First-principles data

A vanadium dopant on a silicon site in 3C-silicon carbide in F-43m, cubic (3C polytype, charge 0, spin 1/2, about D2d symmetry, nucleus: C with 4 Si at 1.89 Å, 3.61 Å from the atom with the most spin, mean of 8 alike) was studied in HSE, where its ¹³C hyperfine tensor eigenvalue with the smallest absolute value equals -0.25 MHz, its middle principal component of the carbon-13 HFC tensor (ordered by magnitude) equals -0.36 MHz, its largest-magnitude principal value of the ¹³C hyperfine tensor equals 1.11 MHz and its core spin-polarisation contribution to the ¹³C Fermi contact term equals 0.02 MHz.